First-principles data

r2SCAN meta-GGA predicts that the (010) surface of Ag3Zn2F8 (space group C2/m) (9.6 Å film) has an E_vac − E_F of 6.9 eV.
DFT (PBEsol) predicts that PdNi₂InSb(112̄0) surface (space group P3m1, trigonal) (4.2 Å thick) has an E_vac − E_F of 4.5 eV.
r2SCAN meta-GGA gives VW₄Si₃(101) surface (space group I4/mcm, tetragonal) (4.3 Å thick) an E_vac − E_F of 4.6 eV.
HSE12s predicts that a (001) surface slab of Y₃Cu₂Zn₄ (film thickness ~8 Å, plane indexed on the ordered lattice, La replacing the outermost Y atoms) has an E_vac − E_F of 3.2 eV.
r2SCAN meta-GGA predicts that Rh₃Ga(100) surface (space group I4/mmm, tetragonal) (7.7 Å thick) has an E_vac − E_F of 4.9 eV.
HISS predicts that MnFe₂Ni(100) surface (space group I4/mmm, tetragonal) (5.2 Å thick) (remark: doubtful) has an E_vac − E_F of 4.1 eV.
r2SCAN+SOC gives PdAuCuSn₂(112̄0) surface (space group P3m1, trigonal) (8.8 Å thick) an E_vac − E_F of 4.5 eV.
HSE06 hybrid DFT gives Hf₂CSb(112̄0) surface (space group P6₃/mmc, hexagonal) (5.1 Å thick) an E_vac − E_F of 4.0 eV.